Calculated properties

- Co2Si3 (space group P-4c2, No. 116), (100) facet, Si termination above 2 Co: r2SCAN work function φ 4.77 eV
- cubic diamond (carbon), Al–P complex (Al_C–P_C): HSE06 total magnetic moment in charge state +2 0 μ_B, total magnetic moment in charge state +1 1 μ_B, total magnetic moment in charge state 0 0 μ_B, total magnetic moment in charge state -2 0 μ_B
- lithium cyanamide (space group I4/mmm, No. 139), N vacancy defect (Vac_N), in the growth that favours it most: r2SCAN with HSE06 band edges defect formation energy ΔH_D,q (q = +1, E_F = E_V) -1.58 eV, defect formation energy ΔH_D,q (q = 0, E_F = E_V) 2.09 eV, defect formation energy ΔH_D,q (q = -1, E_F = E_V) 6.80 eV
- P-copper(I) tetrathiomolybdate, Cu vacancy defect (Vac_Cu): r2SCAN+rVV10 with HSE06 band edges (remark: further charges may be stable) number of unpaired electrons in the 0 charge state 1, number of unpaired electrons in the -1 charge state 0.00